First-principles data

| Compound | Symmetry | Case | Functional | Remark | Result |
|---|---|---|---|---|---|
| the reaction Mo(PhEt)2* → Mo(PhEt)* + PhEt* on Mo(321) precovered with 7.8 H per nm² | - | 1.67 nm² cell, PhEt: ethylbenzene | harmonic transition-state theory on r2SCAN+rVV10//rev-vdW-DF2 | the same calculation in rev-vdW-DF2 missed its lab check on clean surfaces' barriers; an adsorbate's ring lies on the surface, and has nearly left its metal; DFT didn't follow the whole path; may be too fast, as any rise to the separated fragments isn't counted | log10(k_1/s⁻¹), forward step, T = 200 °C 7.7; log10(k_1/s⁻¹), forward step, T = 300 °C 8.7; log10(k_1/s⁻¹), forward step, T = 400 °C 9.4 |
| (2×2)-O_fcc/Ir(111) at θ_O = 0.25 | - | Cl atom (bonded to Mo; Cl-Mo 2.26 Å; one of 2 alike) of intact adsorbed MoCl5, 0.98 nm⁻² coverage | PBEsol ΔSCF on r2SCAN+rVV10 geometries | not checked against measurements; may be in another magnetic state; at best metastable, as a reacted form is lower; a bond of the surface opens | BE(Cl 2p3/2) + Φ(adsorbate-free surface) − BE(Cl 2p3/2, Cl bonded to H in HCl gas) -4.09 eV |
| HfB2 | P6/mmm | O trapped at a vacancy of B, O next to 1 B | r2SCAN | rough, from a coarse k-mesh | defect relaxation volume 5.3 Å^3 |
| amorphous indium-zinc oxide (1:5 In:Zn) | - | O atom (neighbours Zn at 1.84 Å (which has 4 O), Zn at 1.98 Å (4 O), Zn at 2.05 Å (5 O), In at 2.16 Å (6 O)), non-defective cell, melt-quench realization 3, spectrum broadened by 1 eV, photon energies calibrated using the experimental ZnO peak | LAK with a full core hole on r2SCAN geometries | such values missed their lab check; a learned potential made the glass | O K-edge absorption onset at a cross section of 0.25 Mb 531.88 eV; E_centroid (O K-edge XAS, 528–548 eV) 538.93 eV; O K-edge XAS peak position (1st of 4 peaks) 533.6 eV; photon energy of O K-edge absorption peak 2 of 4 537.6 eV; photon energy at the 3rd of 4 O K-edge absorption maxima 541.0 eV; energy of the 4th of 4 peaks in the oxygen K-edge X-ray absorption spectrum 545.1 eV |
| bond-breaking step CH3OH* → CH3* + OH* on Rh(111) with a pre-adsorbed (EtCp) layer of 1.9 nm⁻² | - | 1.57 nm² surface supercell | rev-vdW-DF2 | not checked against measurements | reaction energy relative to isolated adsorbed species, without coadsorbate interactions -0.13 eV |
| reaction Zr(CH3O)(MeCp)2(CH3)* → Zr(CH3O)(MeCp)2(CH2)* + H* on Al-terminated D023-ZrAl3(110) | - | - | r2SCAN+rVV10//rev-vdW-DF2 | the same calculation in rev-vdW-DF2 missed its lab check | activation energy from the adsorbed reactant 0.71 eV; E_TS − E(gas-phase reactant) -0.71 eV |
| shorted FeCAP made of (001)-oriented Pca21 ZrO2 and (111)-oriented, vanadium-terminated VN electrodes | - | 8 cation layers thick, VN (NaCl structure) strained to the film's in-plane lattice, single-domain state, abrupt interfaces, polarization zero at cubic fluorite | PBEsol with a finer k-mesh on r2SCAN+rVV10 geometries | the same calculation in HSE06 missed its lab check; the electrode is strained by up to 5.0% | conduction-band offset from the electrode Fermi level (P toward the interface) 1.30 eV |
| a-HfO2 surface at a coverage of 6.7 OH/nm² | - | band of the symmetric Hf-O stretch of OH bonded to two Hf (mixed with the Hf-O stretch of OH bonded to Hf; one mode per cell) at the reacting site before the step O-H* + HfCl4 → O-HfCl3* + HCl, 1.2 nm² supercell | r2SCAN+rVV10 | such values missed their lab check in r2SCAN+rVV10; one small patch, and a learned potential made the glass; less sure, as it couples to atoms that were held | harmonic vibrational wavenumber ν̃ 521 cm-1; harmonic frequency with H replaced by D 478 cm-1 |
| amorphous Hf2Si2O5N2 network | - | reaction Hf-O + HCl → Hf-Cl + H-O of one molecule with one Hf-O bond, one representative bond, d(Hf–O) = 2.22 Å, attacked Hf bound to 4 O + 2 N, leaving O to 1 Si + 2 Hf, angles to the bond at O = 93°, 135° | PBE0-D3(BJ) on r2SCAN+rVV10 geometries | a learned potential made the glass | computed zone-centre energy gap of the cell prior to the molecule's arrival 4.96 eV |
| zincblende silicon carbide | - | B_Si-C_Si, 3C polytype, charge 0, spin 1/2, about Cs symmetry, nucleus: B with 3 C at 1.64 Å, part of the defect, 2.61 Å from the atom with the most spin | PBEsol on HSE06 geometries | - | isotropic ¹¹B hyperfine coupling constant 5.68 MHz; A_dip(¹¹B) (A∥ = A_iso + 2A_dip) 1.75 MHz; ¹¹B quadrupolar coupling constant C_Q 3.65 MHz; atomic spin population (Voronoi partitioning) 0.030 electrons |
| adlayer of Al(CH3) on the Al-terminated (100) surface of NiAl | - | 1.0 nm² surface supercell | r2SCAN+rVV10//rev-vdW-DF2 | not checked against measurements | mean formation energy per adsorbate at 1.0 per nm², against Al(s), CH4(g) and H2(g) -0.50 eV; mean formation energy per adsorbate at 2.0 per nm², against Al(s), CH4(g) and H2(g) -0.47 eV; mean formation energy per adsorbate at 4.0 per nm², against Al(s), CH4(g) and H2(g) -0.44 eV; mean formation energy per adsorbate at 6.0 per nm², against Al(s), CH4(g) and H2(g) -0.34 eV; mean formation energy per adsorbate at 7.0 per nm², against Al(s), CH4(g) and H2(g) -0.26 eV; mean formation energy per adsorbate at 8.0 per nm², against Al(s), CH4(g) and H2(g) -0.18 eV |
| H/GaN(0001) | - | neutral P atom on N's site, 3/4 ML H, 1.05 nm² supercell | r2SCAN+rVV10 | includes a rearrangement of the surface | Bader charge of the P atom in the fourth atomic layer -1.17 e |
| 0.8 HBr nm⁻² on initially bare hexagonal La2O3(0001) | - | surface unit cell of 1.20 nm² | r2SCAN+rVV10 | - | number of back bonds broken in the simulation cell 0 |
| α-cristobalite SiO2(101) slab with single (Q3) silanols at a coverage of 4.9 nm⁻² | - | O atom (in C2H7O3Si; bonded to C and Si; one of 2 alike) of the adsorbed product of the step O-Si(nPr)(OMe)2* + H2O → O-Si(OH)(OMe)2* + C3H8 (earlier: Si(nPr)(OMe)3 binds at O-H and loses OMe as MeOH), 0.61 nm⁻² coverage | PBEsol ΔSCF on r2SCAN+rVV10 geometries | not checked against measurements; the product may have lower forms | core-level O 1s binding-energy shift (relative to O bonded to C and Si in gaseous Si(nPr)(OMe)3) 0.40 eV |
| w-Al0.67Sc0.33N(0001) capacitor (Pt(111) electrodes, shorted, V = 0) | - | 8 cation planes thick, ordered alloy with zigzag chains of the rarer cation, fcc Pt strained to fit the film, abrupt single-domain model, with Ga in place of all the outermost cations at its top interface, at the top electrode | r2SCAN+rVV10 | this method missed its lab check; includes any change in the interface's bonding | ΔΦ_B for electrons (P away from electrode − P toward electrode) -0.66 eV; λ_eff -0.026 angstrom |
| amorphous oxide with a metal composition of In:Ga:Zn = 1:4:1 | - | O atom (bonded to 1 In, 1 Ga and 1 Zn; 3.18 Å from the defect) at an O vacancy (charge 0; the missing O was bonded to 1 In, 1 Ga and 1 Zn; nearest metals Ga at 1.5 Å, In at 1.6 Å, Zn at 2.2 Å, Ga at 3.3 Å and Ga at 3.6 Å) | HSE06 on r2SCAN geometries | such values missed their lab check; a learned potential made the glass | ¹⁷O quadrupolar coupling constant C_Q 6.25 MHz |